Computed values

indium aluminum bismuth antimonide (In2Al3BiSb4) (#160); HSE06+D3; E_f: -0.09 eV atom⁻¹
Zr4ON3(100) surface (#221); r²SCAN; specific surface energy: 1.48 J m⁻²
magnesium titanium aluminum boride (Mg2Ti3AlB12) (#191); r²SCAN; net magnetization: 0.00 μB/atom
Cu2Mn3S4 (Cc), temperature: 300; Boltzmann equation in r²SCAN (remark: without scattering by spins); mean κ_lat at T = 300 K obtained by solving the phonon Boltzmann equation with r2SCAN force constants: 2.14 W/(m·K); lowest principal lattice thermal conductivity at 300 K from the phonon Boltzmann equation with r2SCAN force constants: 1.53 W/(m·K); κL,max/κL,min at 300 K (r2SCAN, BTE): 1.62
sodium magnesium phosphide (Na3MgP) (#129); r²SCAN; atomic volume: 28.1 Å³ per atom
rubidium potassium zirconium telluride (RbKZrTe3) (#12); r²SCAN+rVV10; atomic volume: 36.0 Å³ per atom
Cu3GeSe4 (#121); r²SCAN; net magnetization: 0.00 μB/atom
lanthanum silver ruthenium oxide (LaAgRu4O12) (#12); r²SCAN; E_f: -1.40 eV atom⁻¹
calcium iron nitride (CaFeN) (#123), temperature: 300; Boltzmann equation in r²SCAN; mean fractional phonon linewidth ⟨Γ/ω⟩ at T = 300 K from r²SCAN: 0.7 %; ratio of coherence conductivity κc to total lattice thermal conductivity κL at 300 K (BTE with the r2SCAN functional): 0.25 %
sodium gallium telluride (NaGaTe3) (#62), temperature: 600, bands: hse06, carriers: electrons, doping: 19; perturbation theory (r²SCAN); electronic relative permittivity εel provided to AMSET: 7.0
SnTiZrPbO6 (#160); DD-RSH-CAM with spin-orbit coupling; computed band gap: 3.48 eV
HgZn4Si5As10 (I-4); r²SCANh; static dielectric constant κ: 12.8